First-principles data

Task: estimate the r2SCAN+rVV10 result for a free-standing (110) film of 4 cation layers cut from rutile (P42/mnm) TiO2 (2×1 cell, with 4 H2O taken up on each face per 38 Å² cell) (remark: not checked against measurements).
Answer: surface stress f along the 5.90 Å cell axis (f > 0 for tension) 0.34 N/m, surface stress perpendicular to the 5.90 Å cell edge (tensile positive) -0.07 N/m and absolute shear surface stress along the 5.90 Å lattice vector 0.00 N/m